Computed values

According to r²SCAN, a neutral Co monovacancy (next to 12 Co) in Co7Ta (Fm-3m) (32-atom host supercell) has an average nearest-neighbor outward relaxation at the defect site of -0.019 angstrom and a greatest distance moved by any host atom of 0.019 angstrom. At the r²SCAN level, a neutral Mg monovacancy in GaMgPd2 (P63/mmc) (32-atom host supercell) shows an average nearest-neighbor outward relaxation at the defect site of -0.011 angstrom and a greatest distance moved by any host atom of 0.051 angstrom. According to r²SCAN, neutral antisite Ag on the As sublattice in AgAsCaO4 (I-4) (28-atom host supercell) has an average nearest-neighbor outward relaxation at the defect site of 0.012 angstrom and a greatest distance moved by any host atom of 0.992 angstrom. At the r²SCAN level, neutral antisite Ca on the Mg sublattice in Ca4Mg3 (R-3) (28-atom host supercell) shows an average nearest-neighbor outward relaxation at the defect site of 0.047 angstrom and a greatest distance moved by any host atom of 0.199 angstrom. According to r²SCAN, neutral antisite Ga on the Sc sublattice in GaMgSc (P63/mmc) (36-atom host supercell) has an average nearest-neighbor outward relaxation at the defect site of -0.073 angstrom and a greatest distance moved by any host atom of 0.118 angstrom. According to r²SCAN, neutral antisite La on the Ca sublattice in CaLa2Te3 (P-3m1) (24-atom host supercell) has an average nearest-neighbor outward relaxation at the defect site of 0.046 angstrom and a greatest distance moved by any host atom of 0.056 angstrom. According to r²SCAN, a neutral As monovacancy (site 1 of 2) in As2B5P2Sb (R3m) (30-atom host supercell) has an average nearest-neighbor outward relaxation at the defect site of 0.088 angstrom and a greatest distance moved by any host atom of 0.172 angstrom. According to r²SCAN, neutral antisite Mn on the W sublattice in manganese tungstate (P-1) (36-atom host supercell) has an average nearest-neighbor outward relaxation at the defect site of 0.097 angstrom and a greatest distance moved by any host atom of 0.232 angstrom. At the GGA-PBEsol level, a neutral In-on-La antisite (10-fold site) in La4Zn2In (R-3m) (28-atom cell) shows an average nearest-neighbor outward relaxation at the defect site of -0.153 angstrom and a greatest distance moved by any host atom of 0.633 angstrom. According to r²SCAN, a neutral C vacancy (site 1 of 3) in Ti3V3C5N (P4/mmm) (48-atom cell) (remark: doubtful) has an average nearest-neighbor outward relaxation at the defect site of 0.087 angstrom and a greatest distance moved by any host atom of 0.152 angstrom. According to r²SCAN, a neutral Al vacancy (site 3 of 4) in InAl2Sb3 (Pm) (24-atom cell) has an average nearest-neighbor outward relaxation at the defect site of -0.201 angstrom and a greatest distance moved by any host atom of 0.526 angstrom. At the r²SCAN level, a neutral S monovacancy (site 2 of 6) in Cd2S6TeZn5 (R3m) (42-atom host supercell) shows an average nearest-neighbor outward relaxation at the defect site of -0.182 angstrom and a greatest distance moved by any host atom of 0.638 angstrom. At the r²SCAN level, a neutral Ga-on-Ir antisite in Y2Ir3Ga (R-3m) (24-atom cell) shows an average nearest-neighbor outward relaxation at the defect site of 0.021 angstrom and a greatest distance moved by any host atom of 0.100 angstrom. According to r²SCAN, a neutral Ni monovacancy in AgCo5CuNi (P2) (32-atom host supercell) has an average nearest-neighbor outward relaxation at the defect site of -0.009 angstrom and a greatest distance moved by any host atom of 0.180 angstrom. According to GGA-PBEsol, a neutral Au monovacancy (site 3 of 3) in AlAu8 (C2/m) (27-atom host supercell) has an average nearest-neighbor outward relaxation at the defect site of -0.083 angstrom and a greatest distance moved by any host atom of 0.235 angstrom. At the r²SCAN level, a neutral Ge vacancy (site 3 of 4) in SnGe7 (P-4m2) (32-atom cell) shows an average nearest-neighbor outward relaxation at the defect site of -0.219 angstrom and a greatest distance moved by any host atom of 0.262 angstrom. At the r2SCAN+D3(BJ) level, a neutral Te monovacancy (site 1 of 3) in Hf2Se3TaTe3 (P3m1) (36-atom host supercell) shows an average nearest-neighbor outward relaxation at the defect site of -0.053 angstrom and a greatest distance moved by any host atom of 0.080 angstrom. At the r²SCAN level, a neutral Ti monovacancy in CaGeIr2Ti (I-4m2) (25-atom host supercell) shows an average nearest-neighbor outward relaxation at the defect site of -0.011 angstrom and a greatest distance moved by any host atom of 0.135 angstrom. At the r²SCAN level, neutral antisite Si on the Ti sublattice (site 2 of 4) in Ni3RuSi4Ti4 (Pm) (24-atom host supercell) shows an average nearest-neighbor outward relaxation at the defect site of -0.022 angstrom and a greatest distance moved by any host atom of 0.244 angstrom. According to r²SCAN, neutral antisite Sc on the In sublattice (site 1 of 2) in CrIn2S6Sc (R3) (40-atom host supercell) has an average nearest-neighbor outward relaxation at the defect site of -0.033 angstrom and a greatest distance moved by any host atom of 0.052 angstrom. At the r²SCAN level, neutral antisite Sn on the Mg sublattice in Mg2NSnY (P4/mmm) (30-atom host supercell) shows an average nearest-neighbor outward relaxation at the defect site of 0.197 angstrom and a greatest distance moved by any host atom of 0.197 angstrom. According to HSE06, neutral antisite Ir on the Sb sublattice in BiIrSb (P-1) (36-atom host supercell) has an average nearest-neighbor outward relaxation at the defect site of -0.097 angstrom and a greatest distance moved by any host atom of 0.136 angstrom. According to r²SCAN, neutral antisite Co on the Fe sublattice in Co2FeGa4 (I4/mmm) (28-atom host supercell) (remark: doubtful) has an average nearest-neighbor outward relaxation at the defect site of -0.002 angstrom and a greatest distance moved by any host atom of 0.022 angstrom. According to r²SCAN, a neutral Pd vacancy in PdAuSnBi (P3m1) (36-atom cell) has an average nearest-neighbor outward relaxation at the defect site of -0.042 angstrom and a greatest distance moved by any host atom of 0.216 angstrom. At the r²SCAN level, a neutral Pd monovacancy in GaMgPd2Sr (I-4m2) (25-atom host supercell) shows an average nearest-neighbor outward relaxation at the defect site of 0.004 angstrom and a greatest distance moved by any host atom of 0.202 angstrom. At the r2SCAN+D3(BJ) level, neutral antisite S on the Se sublattice (site 3 of 4) in Ga3In5S4Se4 (P1) (32-atom host supercell) shows an average nearest-neighbor outward relaxation at the defect site of -0.029 angstrom and a greatest distance moved by any host atom of 0.037 angstrom. At the r²SCAN level, a neutral Sc monovacancy (site 2 of 2) in O6Sc2TiV (R3) (40-atom host supercell) (remark: not the ground state) shows an average nearest-neighbor outward relaxation at the defect site of 0.178 angstrom and a greatest distance moved by any host atom of 0.249 angstrom. According to r²SCAN, a neutral Au vacancy in AuIn (P21/m) (24-atom cell) has an average nearest-neighbor outward relaxation at the defect site of -0.080 angstrom and a greatest distance moved by any host atom of 0.186 angstrom. At the r²SCAN level, a neutral Al monovacancy (site 1 of 3) in Al3GaIn4P8 (Pm) (32-atom host supercell) shows an average nearest-neighbor outward relaxation at the defect site of 0.028 angstrom and a greatest distance moved by any host atom of 0.387 angstrom. At the r²SCAN level, a neutral Sc monovacancy in thortveitite (scandium disilicate) (C2/m) (33-atom host supercell) shows an average nearest-neighbor outward relaxation at the defect site of 0.410 angstrom and a greatest distance moved by any host atom of 0.738 angstrom. According to r²SCAN, a neutral Mo monovacancy (site 1 of 3) in AlIrMo5Ru (Pmm2) (32-atom host supercell) has an average nearest-neighbor outward relaxation at the defect site of -0.028 angstrom and a greatest distance moved by any host atom of 0.152 angstrom. According to r²SCAN, neutral antisite Nb on the Ir sublattice (next to 11 Ir and 1 Nb) in Ir8Nb (I4/mmm) (27-atom host supercell) has an average nearest-neighbor outward relaxation at the defect site of -0.004 angstrom and a greatest distance moved by any host atom of 0.073 angstrom.